| formula | space group | theory | ΔE_f [eV atom⁻¹] |
|---|---|---|---|
| Li1 O2 Tl1 | I4₁/amd | r2SCAN | -1.2 |
| Br2 Cl1 Na1 O2 | C2 | r2SCAN | -0.4 |